{"formula": "Cu(100) slab, initially bare, with I surface coverage of 11.8 atoms per square nanometre", "case": "reaction HI(g) → I(surface) + 1/2 H2(g), surface unit cell of 1.01 nm²", "xc": "rev-vdW-DF2//r²SCAN+rVV10", "remark": "r2SCAN+rVV10 missed its lab check; a rebuilt layer, which a real surface needn't reach", "ΔE_r averaged over coverage from 0 to this value [eV]": -1.06}
{"formula": "surface step Ta(CH3)3Cl2* + Al(CH3)2* → Ta(CH3)3Cl* + Al(CH3)2Cl* on the aluminum-terminated (110) face of Al3Ta", "xc": "optB88-vdW//rev-vdW-DF2", "remark": "the same calculation in rev-vdW-DF2 missed its lab check; an adsorbed state has a lower form, perhaps behind a barrier; only an estimate, as no saddle converged", "activation energy relative to the separately adsorbed reactants [eV]": 0.40}
{"formula": "a 5-atom Au cluster on θ-TaN(0001), with a full layer of NH in the places of the next N", "case": "unreacted with the surface", "xc": "DFT-PBEsol", "remark": "the same calculation in r2SCAN+rVV10 missed its lab check; a larger cell may hold a lower, longer shape; an idealized termination", "energy of the heaped or upright form less the flat-lying form [eV]": 0.32}
{"formula": "formation of the CO⁺/AlBr3⁻ ion pair in electron collisions with free AlBr3(CO) molecules", "xc": "PBE0-D3(BJ)//ωB97X-D3(BJ)", "remark": "not checked against measurements", "0 K thermochemical limit for the reaction [eV]": 12.89}
{"formula": "rock salt-type ZnO:Na,Ga (25% Na, 25% Ga, relative to all cations)", "case": "stress-free, Zn24Na12Ga12O48 SQS supercell, one configuration", "xc": "r²SCAN+rVV10", "remark": "not checked against measurements", "cell length a [Å]": 4.290}
{"formula": "β-Si3N4", "sg": "P6_3/m, No. 176", "case": "substitutional Pt impurity at the Si site", "xc": "r²SCAN with HSE06 band edges", "remark": "spin-orbit coupling matters here, and is left out; less sure for a partly filled d or f shell; the host's gap may be too narrow", "(+1/0) thermodynamic transition level above the valence band edge [eV]": 1.17, "(+1/0) thermodynamic transition level below the conduction band edge [eV]": 4.60, "(0/-1) thermodynamic transition level above the valence band edge [eV]": 2.28, "(0/-1) thermodynamic transition level below the conduction band edge [eV]": 3.49}
{"formula": "otherwise H-covered Si(110)", "case": "band of the Si-H stretch of SiH2 bonded to two Si (2 modes per cell) at the reacting site after the step Si2H6(g) → Si2H5* + H* (at two bonded surface atoms (bare Si and bare Si)), 1.3 nm² cell", "xc": "rev-vdW-DF2", "remark": "the product may have lower forms", "intensity-weighted centroid of the harmonic frequencies [cm⁻¹]": 2097}
{"formula": "gas-phase reaction AlCl3(AsH3) → AlCl3 + AsH3", "xc": "a collision-limit estimate on ωB97M(2)//PBE0-D3(BJ)", "remark": "not checked against measurements", "log₁₀ of the upper-bound high-pressure-limit rate coefficient in s⁻¹ at 200 °C": 10.3, "log₁₀ of the upper-bound high-pressure-limit rate coefficient in s⁻¹ at 300 °C": 11.5, "log₁₀ of the upper-bound high-pressure-limit rate coefficient in s⁻¹ at 400 °C": 12.3}
{"formula": "pristine (110) facet of W", "case": "ordered monolayer of the carboxylic acid C13H26O2 (R-COOH → RCOO* + ½ H2, R = dodecyl), 2-molecule cell, 4.04 molecules/nm²", "xc": "optB88-vdW on rev-vdW-DF2 geometries", "remark": "this kind of calculation missed its lab check; such changes were mostly too negative; noisy by about 0.05 eV", "work function shift relative to the uncoated surface [eV]": -2.02}
{"formula": "amorphous SiO2 with 4.1 OH per nm²", "case": "reaction O-H* + SiH3Me → O-SiH2Me* + H2 (SiH3Me = methylsilane), 1.45 nm² cell, gas at 10 Pa", "xc": "transition-state theory on optB88-vdW//r²SCAN+rVV10", "remark": "r2SCAN+rVV10 missed its lab check on sticking probabilities; one patch of a glass that a learned potential made; the slab has a lower form", "lg(r_net / s⁻¹) per site, competing pathways excluded, T = 150 °C": -9.7, "lg(r_net / s⁻¹) per site, competing pathways excluded, T = 250 °C": -7.8, "lg(r_net / s⁻¹) per site, competing pathways excluded, T = 350 °C": -6.5, "lg(r_net / s⁻¹) per site, competing pathways excluded, T = 450 °C": -5.6}
{"formula": "YAG (Al5Y3O12)", "case": "substitutional Zr impurity at the Al site, at the 16a Wyckoff position with 6 O nearest neighbours, average distance 1.92 Å", "xc": "DFT-HSE06", "remark": "a lower state may be missing; a further charge may be stable; this method missed its lab check", "maximum stable charge state [e]": 1}
{"formula": "the reaction Mo(cyclo[CCHCHCHCHCH])* → Mo* + cyclo[CCHCHCHCHCH]* on Mo/N-terminated β-Mo2N(001)", "xc": "r²SCAN+rVV10//rev-vdW-DF2", "remark": "the same calculation in rev-vdW-DF2 missed its lab check", "activation barrier relative to the adsorbed reactant [eV]": 0.90}
{"formula": "Mg-doped wurtzite ZnO with Mg on 25% of cation sites, filling adjacent (0001) planes one after another", "case": "Zn36Mg12O48 supercell, cell relaxed to zero stress, no domain walls", "xc": "DFT-r2SCAN", "remark": "not checked against measurements", "elastic tensor component C11 [GPa]": 209, "elastic tensor component C12 [GPa]": 122, "elastic tensor component C13 [GPa]": 107, "elastic tensor component C33 [GPa]": 202, "elastic tensor component C44 [GPa]": 42}
{"formula": "gaseous GaCl3(PH3)", "case": "name: trichloro(phosphine)gallium", "xc": "CCSD(T)//ωB97X-D3(BJ)", "remark": "not checked against measurements", "vertical ionisation energy (VIE) [eV]": 11.05, "adiabatic electron affinity (AEA) with the anion as a loose complex of fragments [eV]": 1.36, "VDE (anion optimizes to a loose complex of fragments) [eV]": 3.36}
{"formula": "homonuclear pair of neutral argon atoms in isolation", "case": "spin treatment: unrestricted, state: lowest found", "xc": "scalar-relativistic r²SCAN", "twice the total spin projection (2S_z) at 1.2 Å": 0.00, "twice the total spin projection (2S_z) at 1.3 Å": 2, "twice the total spin projection (2S_z) at 1.4 Å": 2, "twice the total spin projection (2S_z) at 1.5 Å": 0.00, "twice the total spin projection (2S_z) at 1.6 Å": 0.00, "twice the total spin projection (2S_z) at 1.8 Å": 0.00}
{"formula": "a-InZnO (In:Zn = 1:3)", "case": "In atom (with a share of the trapped electrons; neighbours O at 2.16, 2.19, 2.22 and 2.28 Å; nearest metal Zn at 2.77 Å; 1.89 Å from the defect) at an O vacancy (charge 0; the missing O was bonded to 2 In and 2 Zn; nearest metals Zn at 1.5 Å, In at 1.9 Å, In at 2.4 Å, Zn at 2.6 Å and Zn at 3.0 Å)", "xc": "LAK on r²SCAN geometries", "remark": "such values missed their lab check, which had only other elements; a learned potential made the glass; it may ionize in a larger cell; includes a lasting rearrangement of the glass", "¹¹⁵In nuclear quadrupole coupling constant (C_Q) [MHz]": 297, "asymmetry parameter of the nuclear quadrupole interaction": 0.65}
{"formula": "the reaction Al(EtCp)* → Al* + (EtCp)* on Al/Co-terminated CoAl(110)", "xc": "harmonic transition-state theory on rev-vdW-DF2", "remark": "this method missed its lab check on barriers; DFT didn't follow the whole path", "log10 k_f(200 °C) in s⁻¹": 3.0, "log10 k_f(300 °C) in s⁻¹": 4.6, "log10 k_f(400 °C) in s⁻¹": 5.8, "log10 of the backward rate constant in site⁻¹ s⁻¹ at 300 °C and unit coverages": 8.0, "log10 of the reaction probability per incident gas molecule at 300 °C": 0.0}
{"formula": "solid Ga(iPr-guan)(NMe2)2", "case": "molecular crystal, space group P21/c, 4 formula units per primitive cell", "xc": "rev-vdW-DF2", "remark": "this method missed its lab check on differences between like compounds; this functional's sublimation energies depend on the pseudopotentials", "ΔE_sub (static, no vibrations) [kJ mol⁻¹]": 116.2, "ΔH_sub(298 K) estimated as ΔE_static − 2RT [kJ mol⁻¹]": 111.2, "negative of the intermolecular lattice energy [kJ mol⁻¹]": 122.8, "conformational energy change from the in-crystal to the relaxed gas-phase geometry [kJ mol⁻¹]": -6.6}
{"formula": "(CH3)3CNH2(ads) on Mo3Si(110) with Si termination", "xc": "rev-vdW-DF2", "remark": "this method missed its lab check", "adsorption energy E_ads (negative = bound) [eV]": -1.25, "formation energy relative to CH4(g), NH3(g) and H2(g) [eV]": 1.35}
{"formula": "isolated neutral Zr–Sn atom pair", "case": "spin treatment: unrestricted, state: lowest found", "xc": "scalar-relativistic PBE0", "remark": "unlike r2SCAN's", "twice the total spin projection (2S_z) at 0.45 Å": 2, "twice the total spin projection (2S_z) at 2.4 Å": 0.00}
{"formula": "monoclinic (P21/c) Hf0.5Zr0.5O2 with Ti on 9.38% of the cation sites", "case": "stress-free, one quasi-random Zr15Hf14Ti3O64 cell", "xc": "DFT (LDA)", "⟨ε^S⟩, static relative permittivity": 20.0, "lowest principal clamped static permittivity ε^S": 15.9, "intermediate principal static dielectric constant at constant strain": 20.9, "largest principal static relative permittivity ε^S": 23.1}
{"formula": "reaction Co(acac)3(g) + 1/2 Si2H6(g) → CoSi(s) + 9/4 CH3CHCHC(CH3)O(g) + 15/4 CO(g) + 3 H2(g)", "case": "acac: acetylacetonate", "xc": "rev-vdW-DF2", "remark": "this method missed its lab check, putting depositions too far uphill", "reaction energy (electronic) [eV]": 5.05, "thermodynamic driving force as ΔG of reaction at 200 °C, each gas at 1 bar [eV]": -1.24, "thermodynamic driving force as ΔG of reaction at 300 °C, each gas at 1 bar [eV]": -2.38, "thermodynamic driving force as ΔG of reaction at 400 °C, each gas at 1 bar [eV]": -3.53}
{"formula": "amorphous 2:3:1 indium-gallium-zinc oxide", "case": "Ga atom (bonded to 6 O; 3.78 Å from the defect) at an O vacancy holding one H (charge +1; as H on metal; the missing O was bonded to 2 In and 1 Ga; nearest metals Ga at 1.7 Å, In at 2.1 Å, In at 3.3 Å, In at 3.5 Å and Ga at 3.6 Å)", "xc": "HSE06 on r²SCAN geometries", "remark": "such values missed their lab check; a learned potential made the glass", "⁷¹Ga quadrupolar coupling constant C_Q [MHz]": 5.2}
{"formula": "a-InGaO (In:Ga = 3:1)", "case": "O atom (neighbours In at 2.07 Å (which has 4 O), In at 2.15 Å (6 O), In at 2.20 Å (6 O); 2.83 Å from the defect) at an O vacancy (charge 0; the missing O was bonded to 2 In and 1 Ga; nearest metals Ga at 1.6 Å, In at 2.0 Å, In at 2.2 Å, Ga at 3.0 Å and In at 3.5 Å)", "xc": "r²SCAN with half a core hole", "remark": "such values missed their lab check; a learned potential made the glass", "defect-induced shift of the same atom's O K-edge onset [eV]": -0.75, "O K-edge XAS spectral centroid relative to that of the same atom in the absence of the defect [eV]": -0.32}
{"formula": "step in which adsorbed CH3C(O)NCH and adsorbed O react to give adsorbed CH3C(O)NC and adsorbed OH on Ir(111)", "xc": "harmonic transition-state theory on rev-vdW-DF2", "remark": "this method missed its lab check on barriers", "log10 k_fwd (s⁻¹ per site, unit coverages) at 200 °C": -0.4, "log10 k_fwd (s⁻¹ per site, unit coverages) at 300 °C": 2.1, "log10 k_fwd (s⁻¹ per site, unit coverages) at 400 °C": 3.9, "log10 of the backward rate constant in site⁻¹ s⁻¹ at 300 °C and unit coverages": 1.3}
{"formula": "ZnO", "sg": "P6_3mc, No. 186", "case": "wurtzite, (10-11)[-12-10] shear, all other stress components relaxed", "xc": "DFT-PBEsol", "remark": "the same calculation in r2SCAN missed its lab check", "τ_ideal (true shear stress, first peak) [GPa]": 7.94}
{"formula": "ZnO in the P63mc structure containing 5.9×10²⁰ germanium impurities per cubic centimeter on 1.39% of the zinc lattice positions", "case": "neutral dopants on a regular lattice, r2SCAN cell of the dopant-free crystal, SOC off", "xc": "DFT-r2SCAN", "remark": "not checked against measurements", "band velocity renormalization v/v_undoped at the Fermi surface (corrected for Brillouin-zone folding)": 1, "spectral weight of the band crossing E_F after unfolding [%]": 94, "proportion of the band's wavefunction weight on Ge sites at E = E_F [%]": 1.8, "pre-doping band weight on the replaced atom at E_F [%]": 0.6}
{"formula": "CuAu-I ordered GaInAs2", "case": "As on the In site, N↑ − N↓ equivalent to 0 μB at q = +2 and 1 μB at q = +1", "xc": "DFT-r2SCAN", "remark": "such barriers missed their lab check, and real ones can be far lower", "classical electron trapping barrier from configuration-coordinate potential energy curves, defect charge +2 before capture [eV]": 0.00, "Marcus-theory energy barrier to electron capture, initial charge +2 [eV]": 0.00, "classical barrier for hole capture at charge state +1 (configuration-coordinate diagram) [eV]": 0.00, "nonradiative hole capture barrier in the Marcus approximation, charge state +1 before capture [eV]": 0.00}
{"formula": "TiZrPb2O6", "sg": "R3m, No. 160", "case": "As interstitial defect", "xc": "DD-RSH-CAM", "remark": "a lower state may be missing; an unsure finite-size correction; this method missed its lab check", "(+5/+3) thermodynamic transition level above the valence band edge [eV]": 2.28, "(+5/+3) thermodynamic transition level below the conduction band edge [eV]": 2.11}
{"formula": "gaseous iodoethane (EtI)", "case": "I atom (bonded to C), isolated gas-phase molecule", "xc": "PBEsol ΔSCF on r²SCAN+rVV10 geometries", "I 3d5/2 BE (vs. E_vac, one-point calibration to experiment) [eV]": 626.39, "I 3d5/2 core-level shift (CLS) from the line of I bound to H in gas-phase HI [eV]": -1.17}
{"formula": "HfO2/SiO2/Si(001)", "case": "O atom (bonded to 2 Si at 1.65 to 1.66 Å with an angle of 139°; 2.6 Å from the defect's centre; 2.9 Å into the amorphous SiO2 from the Si/SiO2 interface at the channel's upper face) at an O vacancy (charge 0; 2.2 Å into the amorphous SiO2 from the Si/SiO2 interface at the channel's upper face) in a stack", "xc": "HSE06 ΔSCF", "remark": "atoms' shifts narrowly missed their lab check; one small model of the interface", "O 1s core-level shift relative to the same atom in the defect-free structure [eV]": -0.38}
{"formula": "single K adatom on free-standing monolayer h-BN with an H-terminated six-atom ring vacancy (6 rim atoms, one H each)", "xc": "RPBE on r²SCAN+rVV10 geometries", "remark": "the same calculation in r2SCAN+rVV10 missed its lab check", "E_b at the lowest-energy site, relative to the free atom (positive = bound) [eV]": -0.05, "saddle-point energy for permeation relative to the free atom [eV]": 1.71, "energy of the lowest-energy site referenced to the adatom on the pristine sheet [eV]": -0.03, "relative energy of the pass-through transition state (zero: adatom on pristine sheet) [eV]": 1.63}